Calculated properties

Compound; Symmetry; System; Functional; Remark; Result
amorphous mixed oxide of indium, gallium and zinc in the atomic proportions 2:1:3; -; metal with the most spin at an O vacancy (charge +1); LAK on r²SCAN geometries; "not checked against measurements; a learned potential made the glass; the isotropic part lacks core polarization; such forms are almost never the stable ones; some sites may ionize in a larger cell"; "isotropic ⁶⁹Ga hyperfine coupling (mean over 6 sites where that is Ga) 1347 MHz; isotropic ⁶⁹Ga hyperfine coupling (lowest of 6 sites where that is Ga) 850 MHz; isotropic ⁶⁹Ga hyperfine coupling (highest of 6 sites where that is Ga) 2086 MHz; scatter (1σ) of the isotropic ⁶⁹Ga hyperfine coupling (over 6 sites where that is Ga) 477 MHz"
free-standing (001)-oriented anatase TiO₂ film (I41/amd, 6 cation layers thick); -; 2×2 cell, with 3 × (O replaced by 2 F) on each face per 57 Å² cell; PBEsol on r²SCAN+rVV10 geometries; not checked against measurements; "specific surface energy (mean of both faces, relative to the crystal and free HF and H2O at 0 K) -0.39 J/m²; oxygen-to-fluorine substitution energy of the bare film per O replaced by 2 F (reactant HF, byproduct H₂O, negative if favorable) -1.761 eV; magnitude of the vacuum potential step across the slab 0.00 eV"
CH3CH(CH3)NCHC adsorbed on Si-terminated CoSi2(111); -; -; RPBE//rev-vdW-DF2; the same calculation in rev-vdW-DF2 missed its lab check; formation energy referenced to gas-phase CH₄, NH₃ and H₂ 6.27 eV
Al7BN8; Cm; Ga on B's site, an ordered alloy; r²SCAN; may be far off, from a poor partition; Bader charge of the Ga atom in charge state 0 1.67 e
tetragonal hafnium silicate; I4₁/amd; vacancy on the Si sublattice, μ_tot(q = -2) = 2 μB, μ_tot(q = -3) = 1 μB; HSE06; "one charge is never the lowest (negative U); the spin is unsure; such energies were too low in their lab check"; "classical (Franck-Condon) emission energy for radiative electron capture at charge -2 3.04 eV; E_opt (vertical), electron photoionization to the conduction band from charge -3 5.95 eV; vertical emission energy for recombination of a valence band hole with the defect in charge state -3 1.29 eV; vertical absorption energy for exciting a valence band electron to the defect at charge -2 4.21 eV"
amorphous In-Ga-Zn oxide (In:Ga:Zn = 2:2:1); -; "O atom (bonded to 1 In, 1 Ga and 1 Zn; 2.09 Å from the defect) at interstitial H (charge -1; as a hydroxyl; nearest metals Ga at 2.7 Å, Zn at 2.7 Å, In at 2.9 Å, In at 2.9 Å and In at 3.1 Å)"; r²SCAN; "such values missed their lab check; a learned potential made the glass; metals trap two of the electrons, and in HSE06 such forms are almost never as stable as charge +1"; "C_Q(¹⁷O) 4.83 MHz; EFG asymmetry parameter η 0.29"
aqueous [In(C7H5O3)(OH)(H2O)4]⁺; -; "octahedral, singlet, ligand bound by 1 carboxyl O, protonated at phenolic O; ligand, in any protonation state: salicylate"; ωB97M-V/SMD//B3LYP-D4 with no outer waters; -; "Wiberg bond order of the In–O(carboxyl) bond 0.39; Wiberg bond order of the In–hydroxide bond 0.61; lowest In–OH2 Wiberg bond index 0.27; largest In–water Wiberg bond order 0.30"
Ti-site Ag in amorphous TiN; -; averaged over sites; RPBE on r²SCAN geometries; "not checked against measurements; a learned potential made the glass"; site-substitution energy against elemental bulk Ag and Ti 3.96 eV
cubic titanium nitride; Fm-3m; free-standing 0.48 nm diameter [100] nanowire, periodic Ti₄N₄ cell of 8 atoms, current parallel to the wire, at 300 K; PBEsol on rescaled r²SCAN geometries; not checked against measurements; "ballistic electrical conductance for a chemical potential shift of -0.2 eV 3.00 G₀; ballistic electrical conductance for a chemical potential shift of -0.1 eV 3.00 G₀; ballistic electrical conductance for a chemical potential shift of +0.1 eV 3.01 G₀; ballistic electrical conductance for a chemical potential shift of +0.2 eV 3.47 G₀"
otherwise uncovered (2×1) Si(001) with SB steps in the rebonded configuration; -; reaction CH3* + H* → CH4(g) (recombinative desorption) at two neighbouring rebonded atoms at a step's foot (Si-CH3 and Ge-H), periodic surface cell, 4.73 nm²; HSE06-D3(BJ)//r²SCAN+rVV10; "not checked against measurements; other bonds change too; the steps were kept buckled, though a level form with spins is lower in some methods"; "reaction energy ΔE_r to the isolated products 1.48 eV; reaction energy, final state = products on the surface before desorption 1.26 eV; desorption energy E_des (gaseous product) 0.23 eV"
Cu₂O(100) surface bearing 5.6 bridging OH groups per nm², representing the native oxide of copper; -; "reaction CoCp(CO)2 → C7H4CoO2* + H* (by C-H scission; CoCp(CO)2 = dicarbonyl(cyclopentadienyl)cobalt), simulation cell cross-section 1.43 nm²"; optB88-vdW//r²SCAN+rVV10; not checked against measurements; adsorbed-product state energy with respect to the isolated reactants (with annealing of the surface) -0.84 eV
free-standing HfO₂ slab (parent phase: polar orthorhombic Pca21, orientation: (100), cation layers: 6); -; polar c axis, coverage of 2 HCl per 25 Å² on each face; r²SCAN+rVV10; not checked against measurements; "avg. bond length (cation layer no. 1 from the surface, top/bottom avg.) 2.168 Å; avg. bond length (cation layer no. 2 from the surface, top/bottom avg.) 2.125 Å; avg. bond length (cation layer no. 3 from the surface, top/bottom avg.) 2.128 Å"
reaction Mo((CH3)3CN)2(N(CH3)2)2(g) + 4 SiH2I2(g) → MoSi2(s) + 2 CH3C(CH2)CH3(g) + 2 SiI4(g) + 2 CH3NCH2(g) + 6 H2(g) + N2(g); -; -; ωB97M-V with measured sublimation enthalpies and rev-vdW-DF2's formation energy of the solid; this method missed its lab check; 298 K reaction enthalpy 0.07 eV
gaseous Cu(dmap)2; -; name: bis(1-dimethylamino-2-propoxo)copper; binary-encounter-Bethe (BEB) theory on Hartree-Fock orbitals with an ωB97M-V threshold; "not checked against measurements; its ionization threshold is unsure; Hartree-Fock's electronic state may differ from DFT's"; "peak electron-impact total ionization cross section (TICS) 34.5 Å²; electron kinetic energy at the ionisation cross-section peak (E_peak) 85 eV"
polar Pca2₁ Hf₀.₅Zr₀.₅O₂ containing Al on 6.25% of cation sites together with compensating O-site vacancies on 1.56% of O sites; -; (111) film, in-plane biaxial strain -2%, a single quasi-random Hf₁₅Zr₁₅Al₂O₆₃ configuration; r²SCAN; "not checked against measurements; the polar phase is strongly distorted"; "lattice constant a 5.241 Å; cell parameter b 5.035 Å; lattice constant c 5.057 Å"
C-doped Si (Fd-3m, 3.9×10²⁰ cm⁻³, 0.781 at.% substitutional C); -; periodically repeated neutral dopants, lattice constants fixed at the undoped r2SCAN values, no SOC; LAK on r²SCAN geometries; the same calculation in HSE06 missed its lab check; calculated energy gap change due to doping, between the band edges of host character -0.007 eV
(2,4-dimethylpentadienyl)(ethylcyclopentadienyl)ruthenium adsorbed on bare θ-TaN(0001), ending in Ta; -; molecular adsorption, coverage 1.12 nm⁻²; rev-vdW-DF2; "partly dissociated, with a bond stretched by over 18%; the surface is metastable, as it has a lower form; at best metastable, as a reacted form is lower in r2SCAN+rVV10"; shortest bond length between an Ru atom of the adsorbate and an Ta atom of the surface 2.70 Å
an antiparallel bilayer of ZrSe2 in AbC AcB stacking; -; under a vertical pressure of 4 GPa, sites lettered from the bottom, anions in capitals; optB86b-vdW; not checked against measurements; calculated band-gap energy 0.35 eV
pre-reaction complex of the gas-phase ligand exchange MoOF₄ + Al(CH₃)₃ → MoO(CH₃)F₃ + Al(CH₃)₂F; -; singlet state; ωB97X-D3(BJ); -; "Mo–F separation for the bond that undergoes scission in the reaction 1.89 Å; Mo-F Mayer bond order (bond broken by the reaction) 0.67; Al–C separation for the bond that undergoes scission in the reaction 1.97 Å; Al-C Mayer bond order (bond broken by the reaction) 1.04; d(Mo–C) for the bond formed by the reaction 3.79 Å; Mayer bond order for the molybdenum–carbon bond established in the course of the reaction 0.02"
SiF₂(CH₃)₂* dissociation into SiF₂CH₃* and CH₃* on Mo(110); -; -; harmonic transition-state theory on r²SCAN+rVV10//rev-vdW-DF2; "the same calculation in rev-vdW-DF2 missed its lab check on barriers; DFT didn't follow the whole path"; "lg(k_fwd/s⁻¹) at 200 °C 6.1; lg(k_fwd/s⁻¹) at 300 °C 6.9; lg(k_fwd/s⁻¹) at 400 °C 7.4; log10 of the backward rate constant in site⁻¹ s⁻¹ at 300 °C and unit coverages -2.6; log10 of the reactive sticking coefficient at 300 °C -4.2"
bare Ru(0001) following hydrogen adsorption, 11.9 × 10¹⁴ cm⁻² H added; -; 0.76 nm^2 surface supercell; r²SCAN+rVV10; -; n_bb,broken per simulation cell 0.0
wurtzite beryllium oxide; -; interstitial Ni; r²SCAN; a lower state may be missing; "Ni local moment for q = +3 (PAW sphere) 0.83 μB; Ni local moment for q = +2 (PAW sphere) 1.55 μB; Ni local moment for q = +1 (PAW sphere) 0.88 μB; Ni local moment for q = -1 (PAW sphere) 0.05 μB"
hydrogenated a-SiC containing 42 atom % H (Si₄₀C₄₄H₆₀ supercell); -; reaction Si-CH3 + NH3 → Si-NH2 + CH4 of one molecule with one Si-CH3 bond, at one 1.87 Å bond picked for a low transition state, with the attacked Si bonded to 1 H and 3 C, and the leaving C to 3 H and 1 Si at angles of 107°, 112° and 114° to the bond; r²SCAN+rVV10; "this method missed its lab check on reaction energies; the glass is a bond-switching model"; "Gibbs free energy of reaction at 25 °C with the byproduct released to the gas phase and each gas at 1 bar -0.61 eV; Gibbs free energy of reaction at 400 °C with the byproduct released to the gas phase and each gas at 1 bar -0.58 eV; Gibbs free energy of reaction at 900 °C with the byproduct released to the gas phase and each gas at 1 bar -0.53 eV"
Pd2Si; P-62m; F trapped at a vacancy of Si, the lowest of the inequivalent Si sites; r²SCAN; not checked against measurements; "log10 of the vacancy-to-host-atom ratio at which half of the fluorine is trapped at 100 °C -10.2; log10 of the vacancy-to-host-atom ratio at which half of the fluorine is trapped at 400 °C -6.0; log10 of the vacancy-to-host-atom ratio at which half of the fluorine is trapped at 800 °C -4.0"
N adatom layer on the Si/Ti-terminated TiSi₂(131) slab (Strukturbericht C54, bulk lattice parameters a < b < c); -; cell cross-section 1.11 nm^2; RPBE//rev-vdW-DF2; "not checked against measurements; the surface itself rearranges; lies above a mixture of thinner and denser layers in rev-vdW-DF2"; "average formation energy per adsorbed species at 7.2 per square nanometre, relative to N₂ in the gas phase -0.72 eV; average formation energy per adsorbed species at 9.0 per square nanometre, relative to N₂ in the gas phase -0.66 eV; average formation energy per adsorbed species at 10.9 per square nanometre, relative to N₂ in the gas phase -0.69 eV; average formation energy per adsorbed species at 12.7 per square nanometre, relative to N₂ in the gas phase -0.64 eV; average formation energy per adsorbed species at 14.5 per square nanometre, relative to N₂ in the gas phase -0.63 eV"
polar orthorhombic (Pca21) Hf0.5Zr0.5O2 with uncompensated vacancies on 3.12% of the O sites; -; (001) film at 0% biaxial strain, one quasi-random Hf16Zr16O62 cell; PBEsol; not checked against measurements; "direction-averaged clamped-strain static permittivity 24.1; film k value (static, out-of-plane, fixed strain) 24.4; average high-frequency dielectric constant ε_∞ 5.81; static dielectric tensor component ε_11 at fixed strain, with 1 along the long axis a 21.6; strain-clamped static dielectric constant ε_bb 26.4; static k value along the polar c axis at fixed strain 24.4"
Ti(OH)₄(H₂O)₂(aq) + H⁺ + CH₃O₃S⁻ = Ti(CH₃O₃S)(OH)₃(H₂O)₂(aq) + H₂O; -; ligand, in any protonation state: methanesulfonate; ωB97M-V/SMD//B3LYP-D4 with 12 explicit outer waters plus a DLPNO-CCSD(T) correction found without them; not checked against measurements, and ωB97M-V/SMD's mean absolute error on binding constants is 1.8 log units; log10(K_eq) at T = 25 °C 7.7
Nb2InC MAX phase; P63/mmc; -; r²SCAN + Boltzmann transport with electron-phonon scattering; this method missed its lab check on Hall coefficients for a constant mean free path; "ordinary R_H (B ∥ a, B → 0, 295 K) -3.90 ×10⁻¹⁰ m³/C; low-field ordinary Hall coefficient R_H at 295 K for B ∥ c -0.174 ×10⁻¹⁰ m³/C; orientation-averaged normal Hall coefficient at 295 K (low field, negative for n-type conduction) -2.66 ×10⁻¹⁰ m³/C; 295 K Hall mobility calculated from directional means (phonon scattering only) 11 cm²/(V s)"
monoclinic ordered Hf₀.₅Zr₀.₅O₂; Pc; O interstitial next to an O interstitial, ordered alloy, lowest-energy configuration for each charge state; HSE06; not checked against measurements; "(+2/0) charge transition level above the VBM at -1.5% hydrostatic volume change 1.038 eV; (+2/0) charge transition level above the VBM at +1.5% hydrostatic volume change 1.143 eV; (+2/0) charge transition level above the VBM at -2% biaxial strain in the (001) plane 0.911 eV; (+2/0) charge transition level above the VBM at +2% biaxial strain in the (001) plane 1.274 eV; CTL (+2/0) referenced to the valence band edge at -1% strain, uniaxial loading along [100] 1.053 eV; CTL (+2/0) referenced to the valence band edge at +1% strain, uniaxial loading along [100] 1.125 eV"
substrate-free ZrO₂ film 4 cation layers thick, cut parallel to the (001) plane of the monoclinic P21/c crystal; -; 2 H₂O adsorbed on each surface per 27 Å² cell; one-shot HSE06 on r²SCAN+rVV10 orbitals and geometries; "not checked against measurements; sensitive to the arrangement of H; the k-mesh can miss a band edge"; electron affinity from the bulk CBM, averaged over both surfaces 1.81 eV
one adsorbed Cu atom on the bare (110) surface of GaAs; -; -; transition-state theory on HSE06//r²SCAN+rVV10 with r²SCAN+rVV10's prefactor; "the same calculation in r2SCAN+rVV10 missed its lab check on barriers; the adatom is metastable, as it's lower once it enters or rearranges the surface"; "site-to-site jump frequency per path along the second-easiest direction at 25 °C 0.64 s⁻¹; site-to-site jump frequency per path along the second-easiest direction at 100 °C 200 s⁻¹; site-to-site jump frequency per path along the second-easiest direction at 250 °C 130000 s⁻¹; site-to-site jump frequency per path along the second-easiest direction at 400 °C 5e+06 s⁻¹"
a-Si₃N₄ surface bearing 4.3 NH₂ groups and 4.3 NH groups per nm²; -; "tetrakis(dimethylamido)titanium adsorbed on a full inhibitor layer of acetic acid (bound by AcOH + NH2* → C2H3O2* + NH3; 4.3 per nm²), less one molecule per cell,, simulation cell cross-section 1.16 nm²"; ωB97M-V//r²SCAN+rVV10; "not checked against measurements; one patch of a glass that a learned potential made; the slab has a lower form"; ΔE_ads for the molecularly adsorbed state (negative = stable) -1.01 eV